DFT results

Crystal & Symmetry & System & Theory & Remark & Result \\
\hline
ordered NbMo$_{0.5}$W$_{0.5}$PtAl$_5$ & Fmm2 & pressure: 5 GPa & r²SCAN & - & density of electronic states g(E) within roughly 0.4 eV on either side of the Fermi level 0.404 states/eV per atom \\
Ni$_5$Cu$_2$Au$_2$ & Immm & under biaxial strain of -1% in the (001) plane & GGA-PBEsol & - & mean atomic volume 12.0 A^3/atom \\
InSb$_4$Se$_7$ & P$\bar{3}$m1 & - & HSE & - & theoretical bandgap 0.00 eV \\
TiRuAl$_5$ & P4/mmm & under biaxial strain of -1% in the (001) plane & PET-OMAD-S (machine-learned potential) & - & E(ε) − E(0) 1.822 meV per atom; average in-plane stress (σ$_{xx}$ + σ$_{yy}$)/2 (tensile > 0) -1.857 GPa \\
Sc$_2$Se$_2$Te & Immm & - & r²SCAN & - & ΔE$_f$ -1.78 eV/atom \\
ordered In$_{0.5}$Al$_{0.5}$P$_{0.25}$As$_{0.75}$ & Cmm2 & under biaxial strain of +1.5% in the (001) plane & HSE & - & theoretical bandgap 1.64 eV \\
ordered Cd$_{0.8}$Zn$_{0.2}$Se$_{0.2}$Te$_{0.8}$ & Cm & - & HSE & - & theoretical bandgap 1.60 eV \\
La$_2$RhIn$_4$Ge$_2$ & I4/mmm & fixed La$_2$RhAl$_4$Ge$_2$ cell & PBEsol+DMFT & - & largest persistent d-electron local moment in the paramagnet 0.046 Bohr magnetons; instantaneous d-shell moment (maximum over sites) 1.065 Bohr magnetons; m*/m$_{band}$ 1.006 \\
tetragonal InTe & I4/mcm & uniaxial strain ∥ [001]: +1.6% & HSE & - & threshold energy for strong absorption (10 per micrometer) 1.932 eV; reflectance at 589 nm 39.68 %; n(589 nm) 4.322; extinction coefficient at 589 nm 0.582; n(193 nm) 1.106; extinction coefficient at 193 nm 2.215 \\
MgCu$_2$GeSe$_4$ & I$\bar{4}$ & - & N12-SX & - & theoretical E$_g$ (direct) 1.412 eV; median photon energy hν for optical transitions 5.083 eV \\
ordered AuInS$_{1.5}$Te$_{0.5}$ & C2 & - & r²SCAN & - & mean atomic volume 26.8 A^3/atom \\
ZrGeO$_4$ & P4/nbm & under biaxial strain of -1% in the (001) plane & G0W0+BSE & - & lowest direct exciton binding energy 0.545 eV; first bright exciton energy E$_X$ 5.090 eV; n(589 nm) with excitonic effects 2.205 \\
Fe$_5$CoNi & Cm & - & GGA-PBEsol & - & ΔE$_f$ 0.02 eV/atom \\
SiN2 & Pa-3 & -2.4% uniaxial strain along [001] & GFN1-xTB (tight binding) & - & theoretical E$_g$ (direct) 6.986 eV \\
MnSn2TaO8 & Immm & - & r²SCAN & - & max. atomic spin moment m$_s$ 3.475 Bohr magnetons \\
CaPb$_2$Hf$_3$O$_9$ & Cmmm & - & DFT-LDA & - & theoretical E$_g$ (direct) 3.049 eV \\
Mg$_4$Ta$_2$O$_9$ & P321 & - & GGA-PBEsol & - & theoretical E$_g$ (direct) 1.133 eV \\
V6SnSb & Pm-3 & - & HSE & - & theoretical bandgap 0.00 eV \\
Ca$_3$SO$_6$ & R$\bar{3}$ & - & GGA-PBEsol & - & ΔE$_f$ -2.33 eV/atom \\
Ta$_3$Cu$_5$ & P4/mmm & under biaxial strain of +2.4% in the (001) plane & r²SCAN & - & mean atomic volume 14.1 A^3/atom \\
ScAu$_2$O$_4$ & I4$_1$/a & fixed ScCu$_2$O$_4$ cell & GGA-PBEsol & - & density of electronic states g(E) within roughly 0.4 eV on either side of the Fermi level 0.450 states/eV per atom \\
Ta2Mo2CN3 & P3m1 & -0.5% uniaxial strain along [0001] & GGA-PBEsol & - & mean atomic volume 10.3 A^3/atom \\
PtCoAl & Pnma & - & r²SCAN & doubtful; without LO-TO splitting & highest phonon wavenumber at q = 0 (without LO–TO splitting) 333 cm⁻¹ \\
CoPd$_2$ & Cmcm & moments aligned ↑↑↓↓ & DFT-LDA & - & magnetization M 0.00 μB/atom \\
ordered Sn$_{0.2}$Ge$_{0.8}$Se$_{0.6}$Te$_{0.4}$ & I4mm & ε$_{biax}$ = +2% in the (110) plane, all other strains zero & MACE-MPA-0 (machine-learned potential) & - & E(ε) − E(0) 6.614 meV per atom; average in-plane stress (σ$_{xx}$ + σ$_{yy}$)/2 (tensile > 0) 1.913 GPa \\
BaLa$_2$Nb$_2$O$_9$ & I4/mmm & - & GGA-PBEsol & - & effective mass of electrons 0.42 mₑ \\
Hf3Ti3GeSi2 & P-62m & - & HSE & - & ΔE$_f$ -0.79 eV/atom \\
Ga$_4$SnSb$_2$Te & Fmm2 & ε$_{biax}$ = +2.4% in the (001) plane, all other strains zero & r²SCAN & - & mean nearest-neighbour distance 2.681 Å; minimum first-shell distance around Sn 2.638 Å; maximum first-shell Sn–neighbour separation r$_{max}$ 2.647 Å \\
ordered Nb$_{0.5}$Ta$_{0.5}$CrC$_2$ & R$\bar{3}$m & - & PET-OMat-S (machine-learned potential) & - & bulk elastic modulus 232 GPa \\
MoIr & Pmma & fixed NbIr cell & vdW-DF3-opt2 & - & density of electronic states g(E) within roughly 0.4 eV on either side of the Fermi level 0.741 states/eV per atom \\
Mn2C & I4/mcm & on the lattice of Mn2B & r²SCAN & - & mean nearest-neighbour distance 2.093 Å; ⟨d$_{NN}$⟩ (C site, 10-fold coordination) 2.104 Å \\
Ta$_2$TiVO$_8$ & Cmmm & - & PET-OMat-S (machine-learned potential) & without LO-TO splitting & highest phonon wavenumber at q = 0 (without LO–TO splitting) 776 cm⁻¹ \\